Calculated properties

According to DFT-HSE06, Mg2HgF6 (P-31m) has a computed minimum direct band gap of 5.80 eV.

According to r2SCAN+rVV10, chalcopyrite AgAlS2 (non-spin-polarized) has a density of 3.94 g/cm3 and a cohesion energy of 4.17 eV atom⁻¹. Experimentally, AgAlS2 (chalcopyrite, I-42d) has a density of 3.94 g/cm³.

At the DFT-r2SCAN level, barium manganese ruthenium oxide (Ba12MnRu3O28) (P1, triclinic) (remark: the magnetic order is undecided) shows a max. atomic moment of 1.37 μ_B, a magnetisation μ0M of 0.05 T and an energy of the lowest non-ferromagnetic order relative to the ferromagnetic state of 4 meV per magnetic atom.

At the DFT-HSE06 level, strontium tantalum oxide (SrTa2O6) (Pnma, orthorhombic) (remark: without LO-TO splitting) shows a highest phonon wavenumber at q = 0 (without LO–TO splitting) of 926 cm⁻¹.

At the r2SCAN+rVV10 level, the (10-10) surface of wurtzite MgSe (P63mc) shows an ionisation energy of 6.43 eV.

At the r2SCAN with the RPA's correction level, a neutral vacancy on the oxygen sublattice in scheelite-type YAsO4 (I41/a, tetragonal) shows a RPA-corrected vacancy formation energy of the most electronegative element of 3.32 eV.

According to the study of a defect in HSE06 (with r2SCAN+rVV10's lattice and size correction), a scandium dopant on a tin site in strontium tin oxide (SrSn2O3) (Pcca, orthorhombic) has a HSE06 donor ionization energy of 0.61 eV, a defect acceptor charge transition level (CTL) relative to EV from the HSE06 hybrid functional of 2.74 eV and a HSE06 trap depth of the deepest defect level, relative to the nearest band edge of 0.61 eV.

According to the study of doping limits (r2SCAN, against HSE06's band edges), SrBiO2(NO3) (Cm, monoclinic) has a p-type doping limit relative to the valence band maximum of 0.70 eV.

At the band alignment in G0W0 (on r2SCAN's bands) level, the (0001) surface of alpha-Al2O3 (R-3c) shows an IP (G0W0) of 8.68 eV and an EA (G0W0) of -0.66 eV. Experiment gives Al2O3 (phase not stated) an electron affinity of 1 eV.

At the DFT-r2SCAN level, hafnium niobium carbide (Hf2NbC3) (C2/c, monoclinic) (non-spin-polarized) shows a density of 11.19 g/cm3, a cohesion energy of 7.95 eV atom⁻¹ and a N(EF) of 0.245 per eV per atom.

At the r2SCAN+rVV10 level, RbAsCl4 (P21/c) shows a mean atomic volume of 30.6 A^3/atom.

At the DFT-HSE06 level, Mg3CdO4 (Pmn21) shows a computed minimum direct band gap of 3.86 eV, a computed band gap in the presence of spin-orbit coupling of 3.74 eV, a density of 4.04 g/cm3 and a decomposition energy (negative if stable) of 76 meV per atom.

According to G0W0 with spin-orbit coupling, MgZnSi2P4 (I-4, tetragonal) has a computed band gap of 2.22 eV.

According to DFT-r2SCAN, a neutral vacancy on the manganese sublattice in intermetallic MnFe4Al3 (P4/mmm, tetragonal) (μ_Mn at the Mn-rich limit) has an energy of formation of 1.50 eV.

At the DFT-r2SCAN level, a (010)-oriented intermetallic Y3Cu11 surface (Immm, orthorhombic) shows an E_surf of 1.40 J/m².

According to DFT-r2SCAN, KAu3In4 (P4/mmm) has a formation energy from the elements of -0.33 eV atom⁻¹.

At the DFT-r2SCAN level, Tb5GeTe5 (C2/m, monoclinic) shows a K0 of 53 GPa.

According to DFT-r2SCAN, CoIr3 (P63/mmc) has a shear elastic modulus of 148 GPa and an elastic modulus of 385 GPa.

At the r2SCAN+rVV10 level, a (10-11) slab of strontium germanide (SrGe2) (P-3m1, trigonal) shows an E_surf of 0.83 J/m².

According to DFT-r2SCAN, Ta5Sn (Cmmm) has a formation energy from the elements of -0.05 eV atom⁻¹.

At the DFT-HSE06 level, calcium indium chloride (Ca3In2Cl8) (C2/m, monoclinic) shows a computed minimum direct band gap of 4.75 eV.

At the r2SCAN+rVV10 level, the (1-11) surface of Tl3GeTe3 (P-1) shows an E_surf of 0.33 J/m².

According to r2SCAN+rVV10, copper cadmium aluminum selenide (CuCd2AlSe4) (I-42m, tetragonal) has a proportion of the equilibrium crystal habit covered by {001} faces of 2.9 %.

At the HSE06+D3 level, brucite Mg(OH)2 (P-3m1) shows a formation energy from the elements of -1.85 eV atom⁻¹. When Mg(OH)2 (P-3m1) is measured, the formation enthalpy is -924.7 kJ/mol (trigonal, 298 K).

At the DFT-r2SCAN level, palladium indium germanide (Pd5InGe) (P4/mmm, tetragonal) shows a mean atomic volume of 16.1 A^3/atom.

At the DFT-r2SCAN level, intermetallic Y12MgCo5 (Immm, orthorhombic) shows a shear elastic modulus of 25 GPa and an elastic modulus of 65 GPa.

According to DFT-r2SCAN, zirconium iridium silicide (ZrIr2Si2) (P4/nmm, tetragonal) has a density of 11.24 g/cm3, a decomposition energy (negative if stable) of 11 meV per atom, a cohesion energy of 6.86 eV atom⁻¹ and a N(EF) of 0.55 per eV per atom.

According to r2SCAN+rVV10, strontium bismuth oxide (SrBi2O4) (C2/m, monoclinic) has a shear elastic modulus of 21 GPa and an elastic modulus of 51 GPa.

At the r2SCAN+rVV10 level, the (010) surface of Sc3TaN4 (Cmmm) shows an E_surf of 1.81 J/m².

At the DFT-r2SCAN level, a dilute Cr solute in Ti2WRh9 (R3m) shows a chromium heat of solution of -0.33 eV, a solution energy of Cr at the solubility limit of 0.18 eV and a Cr impurity relaxation volume Ω_rel of -1.5 Å³.

At the r2SCAN+rVV10 level, a (20-21)-oriented intermetallic ZrTi2 surface (P6/mmm, hexagonal) shows an E_vac − EF of 3.33 eV.

At the the study of a molecule's splitting in DFT (r2SCAN, on a path from the gas that only a learned potential relaxed) level, the (0001) surface of SrNi3B (P6/mmm) (remark: on (0001)) shows a H2S dissociation barrier starting from the gas-phase molecule at the r2SCAN level of 0.00 eV.